Calculated properties

Compound	Space group	Case	Functional	Remark	Result
CdHgSSe	Pmn2_1	-	DFT-r2SCAN	-	directionally averaged hole effective mass (harmonic mean) 0.153 mₑ
CsRb3Cd2Sn2Te8	P222	-	optB86b-vdW	doubtful: it includes the strain energy of another functional's geometry	formation energy referenced to the I-42m phases of Rb2CdSnTe4 and Cs2CdSnTe4 1.951 meV per atom
Ti2TaW2Mo4	C2/m	(100) surface, 19.1 Å film	DFT-r2SCAN	-	surface energy 3.2 J m-2
WVS3Se	P3m1	P substituting for S (site 1 of 6), 1 in 18	HSE06+D3(BJ)	-	substitutional energy 2.1 eV
InGa2N3	Pmn2_1	substitutional Cd on the In site (Cd_In), 1/4 substitution	RS-DDH	doubtful: the k-mesh, or the interpolation on it, may be too coarse	calculated widest band gap in the vicinity of the Fermi level 0.624 eV; total magnetization of the cell 0.500 Bohr magnetons; largest single-site spin moment (m_max) 0.164 Bohr magnetons
GeBiTe3	P-31m	-	HSE06+D3(BJ)	-	average volume per atom 31 A^3/atom
BaGa5	P6/mmm	-	DFT-HSE06	-	calculated band gap 0.0 eV
LaAuS2	Pbcm	substitutional Cl on the S site (Cl_S) (5-fold site), 1/16 substitution	r2SCAN+rVV10	doubtful: it includes the strain energy of another functional's geometry	substitutional energy 0.4 eV
Ti3Pd4	R-3	substitutional Co on the Pd site (Co_Pd) (8-fold site), 1/16 substitution	BLYP	-	D(E) averaged from about 0.4 eV below to about 0.4 eV above EF 1.115 states/eV per atom
TiRh4Al3	P4/mmm	neutral Ti-on-Al antisite (Ti_Al) (site 2 of 3), 32-atom supercell, elemental reference states	DFT-HSE06	doubtful: it includes the strain energy of another functional's geometry	defect formation enthalpy ΔHf 1.2 eV
CsMgZn3P3	Pmm2	-	DFT-HSE06	-	electron effective mass 0.26 mₑ
LaAuCu2	R3m	-	DFT-HSE06	doubtful: it includes the strain energy of another functional's geometry	formation enthalpy -0.4 eV atom⁻¹